Calculated properties

Task: estimate the GGA-PBEsol result for ordered W0.5Mo0.5N (space group #12).
Answer: min. W–1NN distance 2.152 angstrom and longest W–neighbour distance in the first coordination sphere 2.176 angstrom

Q: What does r²SCAN give for WTi3O8 (space group #12)?
A: The min. W–1NN distance is 1.961 angstrom and the longest W–neighbour distance in the first coordination sphere is 1.985 angstrom.

Q: What does r²SCAN give for TiW3 (space group #12)?
A: The min. W–1NN distance is 2.696 angstrom and the longest W–neighbour distance in the first coordination sphere is 3.192 angstrom.

Task: estimate the GGA-PBE result for SnWO5 (space group Pm) (+3.6% shear strain between [100] and [010]).
Answer: min. W–1NN distance 1.807 angstrom and longest W–neighbour distance in the first coordination sphere 2.074 angstrom

Task: estimate the GGA-PBE result for W3Ag (space group #10).
Answer: min. W–1NN distance 2.701 angstrom and longest W–neighbour distance in the first coordination sphere 3.366 angstrom

Task: estimate the GGA-PBE result for Ta3W2Ru5 (space group #10).
Answer: min. W–1NN distance 2.627 angstrom and longest W–neighbour distance in the first coordination sphere 2.999 angstrom

Task: estimate the r²SCAN result for ZrTiWSi6 (space group #3).
Answer: min. W–1NN distance 2.570 angstrom and longest W–neighbour distance in the first coordination sphere 2.795 angstrom

Task: estimate the PBE+D3(BJ) result for TaWS4 (space group Cm).
Answer: min. W–1NN distance 2.405 angstrom and longest W–neighbour distance in the first coordination sphere 2.427 angstrom

Task: estimate the GGA-PBEsol result for TaWCN (space group #8).
Answer: min. W–1NN distance 2.175 angstrom and longest W–neighbour distance in the first coordination sphere 2.249 angstrom

Q: What does GGA-PBE give for WMo5N6 (space group #12)?
A: The min. W–1NN distance is 2.170 angstrom and the longest W–neighbour distance in the first coordination sphere is 2.171 angstrom.

Q: What does GGA-PBEsol give for WCrO6 (space group #4)?
A: The min. W–1NN distance is 1.783 angstrom and the longest W–neighbour distance in the first coordination sphere is 2.140 angstrom.